N substituting for O (site 6 of 8) in MgCd2ZnO4 (Cm) (12.5% N) was studied in HSE06, where its calculated maximum gap around the Fermi energy equals 0.978 eV, its calculated occupied-unoccupied gap equals 0.978 eV, its total magnetic moment per cell equals 1 μ_B and its highest spin moment of any atom equals 0.673 μ_B.